DFT results

WMoS2Se2 (P-6m2, no. 187) / SevenNet-0+D3(BJ) (machine-learned potential) / bulk modulus 59 GPa
HfGeZrTiO8 (Pm, no. 6) / optB88-vdW / mean electron mass 0.93 electron masses
Y3SiF5 (P-62m, no. 189), neutral missing F atom (v_{F}) (2-fold site), relative to the pure elements, supercell of 27 atoms / DFT (PBE) (remark: doubtful: it includes the strain energy of another functional's geometry) / defect formation energy 5.60 eV
CaF2, (010) film, about 7 Å thick, with Br for the outermost F / HSEsol / electron affinity 1.96 eV
Al2CS (P3m1, no. 156) / r2SCAN meta-GGA / calculated band gap 2.04 eV
In3Al2GaN6 (Cm, no. 8) / PET-OMat-S (machine-learned potential) / shear modulus (Hill average) 79.09 GPa / Young's modulus (Hill average) 201.1 GPa / highest zone-centre vibration of the computed cell 706.8 cm⁻¹ / energy of mixing from InGaN2 and InAlN2 in the Cm structure -1.615 meV/atom / Poisson's ratio (Hill average) 0.271 / Vickers hardness (empirical estimate) 11.94 GPa
ordered Ta0.5Nb0.5N (Pmm2, no. 25), neutral Nb-on-Ta antisite defect (Nb_{Ta}) (site 2 of 2), supercell size: 24 atoms / DFT (PBEsol) / mean outward shift of the defect site's first shell of neighbours 0.009 Å / largest shift of a host atom 0.010 Å
zirconium(IV) oxide(100) slab (P42/nmc, no. 137), slab thickness = 9.1 Å / DFT (PBE) / electron affinity 2.19 eV [expt.: ZrO2 (phase not stated): electron affinity 2.5 eV]
Al2InB3SbAs5 (Cm) / PET-OMat-S (machine-learned potential) / volume 20.3 Å³ per atom
wurtzite gallium monophosphide (P63mc, no. 186), neutral missing Ga atom (v_{Ga}), 36-atom supercell, Ga-rich conditions / MACE-MPA-0 (machine-learned potential) / defect formation energy 2.72 eV
Mo (Im-3m) / DFT (PBEsol) / lattice constant a 3.130 Å / density 10.39 g/cm³ / mean distance to the nearest neighbour 2.710 Å / shortest distance between two atoms 2.710 Å [expt.: a = 3.15 Å (bcc, 298 K), density 10.24 g/cm³ (bcc, 293 K)]
Al3InP3As (Amm2, no. 38) / MACE-MPA-0 (machine-learned potential) / energy of mixing from In4P3As and Al4P3As in the Amm2 structure 29.04 meV/atom
AlBN2 (P-4m2, no. 115) / DFT (PBEsol) (remark: doubtful: it includes the strain energy of another functional's geometry) / energy of mixing from BN and AlN in the F-43m structure 336.1 meV/atom
lautite (CuAsS) (Pnma) / r2SCAN meta-GGA / density of states within about 0.4 eV of the Fermi level 0.070 states/eV per atom
MoP2 (Cmc21), (010) surface, 16.7 Å film / DFT (PBEsol) / density of states within about 0.2 eV of the Fermi level 0.240 states/eV per atom
wurtzite SnC (P63mc), Al substituting for Sn, 1 in 18 / DFT (PBEsol) / lattice constant a 3.529 Å / lattice constant c 5.795 Å / mean distance from the doped site to its 4 nearest neighbours 2.056 Å / change in volume per atom -1.351 %
YScInN3 (P3m1, no. 156), neutral In-on-Y antisite defect (In_{Y}), supercell size: 24 atoms / DFT (PBEsol) / mean outward shift of the defect site's first shell of neighbours 0.004 Å / largest shift of a host atom 0.039 Å
indium gallium zinc oxide (Cm, no. 8) / HSE06@PBE / calculated band gap 3.06 eV [expt.: InGaZnO4 (R-3m): band gap 3.5 eV (single crystal)]
Ba3Sr2Ta2Nb2O15 (P3m1, no. 156) / DFT (PBE) (remark: doubtful: it includes the strain energy of another functional's geometry) / energy of formation -2.92 eV per atom
WMoS2Te2 (P3m1, no. 156), neutral missing S atom (v_{S}) (next to 3 Mo), supercell size: 24 atoms / rev-vdW-DF2 / calculated gap between filled and empty levels 0.000 eV
ordered Mg0.25Zn0.75Te (P-43m, no. 215) / DFT (PBE) / hole mass (harmonic mean over directions) 0.225 m_e / highest zone-centre vibration of the computed cell 255.0 cm⁻¹ / energy of mixing from ZnTe and MgTe in the F-43m structure 12.71 meV/atom
FeCo (Cmmm), (010) surface, 8.1 Å film / EAM (force field) / surface energy 1.78 J/m²
Ti3SnS8, Bi substituting for Ti in a sheet, 1 in 9 / DFT (PBE) / work function 6.33 eV
YScN2(010) slab (C2/m, no. 12), slab thickness = 8.3 Å / HSEsol / calculated band gap 1.16 eV